- Nb₅Si₃ in Fmmm, Mg-on-Si substitution (Mg(Si)) (9-fold site), 1 in 12: SevenNet-0 (machine-learned potential) substitution energy 3.24 eV
- CoF₂O₆S₂ in P3̄, two-dimensional crystal, 1 layer: rVV10 (remark: doubtful) hole mass (harmonic mean over directions) 6.723 m_e
- Cu₂S₄SiZn in Pmn2₁: BEEF-vdW calculated widest gap near the Fermi level 1.481 eV, calculated gap between filled and empty levels 1.481 eV; vs lab value: band gap 3.25 eV (orthorhombic, wurtzite-derived)
- AlBNP in Pmc21, Ga substituting for B, 1 in 8: OFR2 (remark: doubtful: it includes the strain energy of another functional's geometry) substitution energy 0.27 eV
- MnPd₂Pt in P4/mmm, neutral Pt vacancy (V(Pt)), 32-atom cell: PBEsol+DMFT largest lasting moment of a d shell in the paramagnet 4.045 μB, largest instantaneous moment of a d shell 4.135 μB
- NaMnCl3 in R-3, (10-11) surface, 5.4 Å film: GGA-PBEsol ionization energy 5.09 eV
- AsC₂SnTa₄ in P6̄m2, (112̄0) surface, 6.5 Å film: HSE (remark: doubtful: it includes the strain energy of another functional's geometry) surface energy 2.31 J/m2
- InRh₂Y₃ in P4/mmm, (110) surface, 7.2 Å film: vdW-DF2 calculated band gap 0.00 eV
- Nb5Ir4Rh in P4/mmm: HSE (remark: doubtful: it includes the strain energy of another functional's geometry) energy of formation -0.63 eV/atom
- AgFPbSe in P4/nmm, neutral Se vacancy (V(Se)), 32-atom cell, from the pure elements: HSE (remark: doubtful: it includes the strain energy of another functional's geometry) defect formation energy 2.03 eV
- AgGaP₂S₆ in C2, two-dimensional crystal, 2 layers: HSE06+D3 mean distance to the nearest neighbour 2.137 Å, height between the outermost atoms 9.921 Å, mean spacing of the layers 6.635 Å
- Au₂CuTe₄ in C2/m: GGA-PBEsol density of states within about 0.4 eV of the Fermi level 0.500 states/eV per atom
- Br₄Cl₂Rb₂Te in I4/m: SCAN+rVV10 (remark: doubtful: it includes the strain energy of another functional's geometry) energy of formation -1.44 eV/atom
- Ag3SiTe4 in I-42m: r²SCAN density of states within about 0.4 eV of the Fermi level 0.495 states/eV per atom
- Se₃Sn₂TaTe₅V in Pm: PBEsol+DMFT largest lasting moment of a d shell in the paramagnet 0.863 μB, largest instantaneous moment of a d shell 2.025 μB, mass enhancement of the quasiparticles 1.366
- Bi₃SbY₄ in P2/c, neutral Sb vacancy (V(Sb)), 32-atom cell, from the pure elements: PET-OMat-S (machine-learned potential) defect formation energy 3.29 eV
- BaO₅Se₂ in C2/c: rVV10 lowest optical phonon at the zone centre (negative if imaginary) 36.48 cm⁻¹
- AlGe₂Ni₂Ta in I4mm: BEEF-vdW volume 14.1 Å³/atom
- FeNi₂O₆Ta in R3, P-on-O substitution (P(O)) (site 1 of 2), 1 in 24: revPBE0 (remark: doubtful) calculated widest gap near the Fermi level 2.203 eV
- Ag₃Ba₂Ga₆Hg in P6̄m2: r²SCAN bulk modulus 58 GPa
- InGaAl2B2P6 in P1: HSE (remark: doubtful: it includes the strain energy of another functional's geometry) energy of mixing from InAlBP3 and GaAlBP3 in the Cm structure 7.558 meV/atom
- FeGaIr in P6̄2m: HSE net moment 1.24 μB/atom
- W4Ni3 in Cm, (010) surface, 4.0 Å film: HSE (remark: doubtful: the cell's symmetry or starting geometry may have kept it from a lower structure) work function 4.42 eV
- Pt9AuCu2 in P4/mmm, neutral Au vacancy, 48-atom cell, from the pure elements: HSE (remark: doubtful: it includes the strain energy of another functional's geometry) defect formation energy 0.87 eV
- Ta5Nb3 in P4/mmm: BEEF-vdW density of states within about 0.2 eV of the Fermi level 1.476 states/eV per atom
- Cl₆CrNaRb₂ in Fm3̄m, Zn-on-Cr substitution (Zn(Cr)), 1 in 4: vdW-DF-cx net spin moment of the cell 8 μB, largest spin moment on one atom 2.653 μB
- CdS₆Te₂Zn₇ in Cm, neutral S vacancy (V(S)) (site 4 of 4), 32-atom cell: r²SCAN50+SOC calculated widest gap near the Fermi level 4.417 eV, calculated gap between filled and empty levels 4.417 eV
- GaAl4N5 in I4/m, (110) surface, 18.3 Å film: GGA-PBEsol ionization energy 5.16 eV
- TaAlB in Cmcm, (001) surface, 7.7 Å film: HSE calculated band gap 0.00 eV
- Mo₂SSe₂Te, P-on-Se substitution (P(Se)) (site 2 of 2) in a sheet, 1 in 12: r²SCAN+D3(BJ)-ATM substitution energy 1.50 eV
- Hf2RuAl3 in R-3m, neutral C interstitial, 24-atom cell: HSE density of states within about 0.4 eV of the Fermi level 0.465 states/eV per atom
- BrSbSr₂, thin (001)-oriented layer, about 10 Å thick ({100} on the underlying cubic axes), with P for the outermost Sb: HISS ionization energy 3.88 eV